Computed values

1. CsSbN2 (space group Pbca): HSE theoretical minimum direct energy gap 2.51 eV, theoretical Eg (with SOC) 2.47 eV
2. GaAlSbAs (space group R3m): HSE theoretical minimum direct energy gap 0.22 eV, theoretical Eg (with SOC) 0.00 eV
3. Na2Mg3Zn3Be4Sc2Se14 (space group Pm): HSEsol theoretical minimum direct energy gap 2.20 eV, crystallographic density Dx 4.43 g/cm³, energy relative to the most stable decomposition products 51 meV/atom
4. BiGaSe3 (space group Ama2): HSE theoretical minimum direct energy gap 1.88 eV
5. FeC (space group F-43m): HSE theoretical minimum direct energy gap 0.92 eV
6. Li3InTe3 (space group Cmc2_1): HSE theoretical minimum direct energy gap 2.55 eV, theoretical Eg (with SOC) 2.05 eV
7. cubic Sc2O3: HSE theoretical minimum direct energy gap 5.70 eV [expt.: band gap = 6.3 eV (bixbyite)]
8. LiPbB5O10 (space group P2_1/c): HSE theoretical minimum direct energy gap 1.87 eV
9. MgWO4·H2O (space group P-1): HSE theoretical minimum direct energy gap 6.58 eV, theoretical Eg (with SOC) 6.48 eV
10. In3GaSb4 (space group P-43m): HSE theoretical minimum direct energy gap 0.40 eV, theoretical Eg (with SOC) 0.15 eV
11. Be6BCl3F12 (space group R3m): HSE theoretical minimum direct energy gap 6.49 eV
12. B1 ZnO: HSE theoretical minimum direct energy gap 3.92 eV, crystallographic density Dx 6.92 g/cm³, energy relative to the most stable decomposition products 132 meV/atom [expt.: density = 6.91 g/cm³ (rock salt); ZnO (P63mc): band gap = 3.44 eV (0 K, direct)]
13. MgS (space group Pnma): HSE theoretical minimum direct energy gap 4.31 eV
14. beta-MoSi2 (space group P6_222): HSE theoretical minimum direct energy gap 1.12 eV
15. Rb3K9SiTe3F10 (space group R32): HSE theoretical minimum direct energy gap 3.35 eV, theoretical Eg (with SOC) 3.14 eV, crystallographic density Dx 3.16 g/cm³, energy relative to the most stable decomposition products 19 meV/atom
16. Sc6WO12 (space group R-3): HSE theoretical minimum direct energy gap 4.83 eV, theoretical Eg (with SOC) 4.61 eV